Formula & System & Method & Remark & log₁₀ of the reaction probability per gas-surface collision at 300 °C, without blocking by the layer \\
\hline
adsorbed H2O → adsorbed OH + adsorbed H on Ru(10-15) bearing 2.4 Me-amd ligands per nm² & 1.69 nm² cell, Me-amd: N,N'-dimethylacetamidinate & harmonic transition-state theory on optB88-vdW//rev-vdW-DF2 & the same calculation in rev-vdW-DF2 missed its lab check on clean surfaces' barriers; any barrier to entering the layer is left out & -2.2 \\